DFT results

[ωB97M-V//ωB97X-D3(BJ)] gaseous S(OEt)2, name: diethoxosulfur: S 3p contribution to the hole orbital after ionisation without geometry relaxation = 78 %, O 2p contribution to the hole orbital after ionisation without geometry relaxation = 14 %, rms radius of the hole orbital for vertical ionization = 1.5 Å